Task: estimate the evGW0 from r²SCAN result for LiMg2Al2PTe4 (P21).
Answer: least direct gap by evGW0 4.08 eV